With SCAN, we obtain for perovskite CaO₃Sn an energy of formation of -2.5 eV per atom. Measurements on Ca3Cr2Si3O12 (Ia-3d) find a formation enthalpy of -6034.6 kJ/mol (uvarovite, 298 K). Calculations on Ca3Cr2Si3O12 [Ia-3d] with LDA yield an energy of formation of -3.1 eV per atom. With r2SCAN+rVV10, corrected for spin-orbit coupling, we obtain for NiS₅Ta₂ [#63] an energy of formation of -1.1 eV per atom. Measurements on O49W18 (P2/m) find a formation enthalpy of -13800 kJ/mol (monoclinic). With HSE06, corrected for spin-orbit coupling, we obtain for O₄₉W₁₈ [#10] an energy of formation of -2.1 eV per atom. In the lab, BeO4S (I-4) shows a formation enthalpy of -1197 kJ/mol, or -2.068 eV/atom (298 K). With PBE, we obtain for α-BeO₄S an energy of formation of -1.8 eV per atom. When I3Zr (phase not stated) is measured, the formation enthalpy is -397.48 kJ/mol (298 K). With PET-MAD (a learned potential that was trained on r2SCAN), at its own relaxed structure and not DFT's, we obtain for I₃Zr [#59] an energy of formation of -1.1 eV per atom. With B3LYP, we obtain for B₃Cd₄GdO₁₀ [#8] an energy of formation of -2.2 eV per atom. With PBE+D3, we obtain for L21 Fe₂SnV an energy of formation of -0.1 eV per atom.